{"formula": "the gas-phase dissociative electron attachment e⁻ + TeCl2 → TeCl + Cl⁻", "xc": "ωB97M-V//ωB97X-D3(BJ)", "remark": "not checked against measurements", "thermochemical onset at 0 K [eV]": -1.08}
{"formula": "clean ruthenium (0001) surface", "case": "reaction HfCp(NMe2)3 → Hf(C5H5)(NMe2)2* + NMe2* (HfCp(NMe2)3 = (cyclopentadienyl)tris(dimethylamido)hafnium) at a full inhibitor layer of (dimethylamino)trimethylsilane (bound by SiMe3(NMe2) → SiC5H14N* + ½ H2; 1.9 per nm²), 10 Pa gas pressure, 1.57 nm² cell", "xc": "transition-state theory on rev-vdW-DF2//r²SCAN+rVV10", "remark": "not checked against measurements; from a constrained structure, not a true saddle; the inhibitors move aside, over an unknown barrier; with estimated vibrations", "log10 of the surface reaction rate constant relative to the adsorbed state, k in s⁻¹, T = 250 °C": -7.3}
{"formula": "coincidence interface of Cu(111) with W(110)", "case": "heterointerface cell of 10:8 surface cells at 5.3°, W lattice strained to fit by -0.3% and -2.3%", "xc": "r²SCAN+rVV10", "remark": "the same calculation in r2SCAN missed its lab check; an idealized interface", "work of adhesion per unit area [J/m²]": 4.44}
{"formula": "Cu", "sg": "Fm-3m, #225", "case": "vacancy-mediated jump of one V solute atom into an adjacent vacant Cu site, jump distance 2.53 Å, fractional displacement (0, 0.5, 0.5)", "xc": "r²SCAN + a wind-force scattering model", "remark": "this method missed its lab check; rough, as its electronic state may switch along the path; the functionals differ widely; not relaxed in its magnetic state", "electron-wind parameter K = ρZ_wind for I ∥ jump vector, counted negative when the wind drives the atom along the electron flow [μΩ cm]": -394}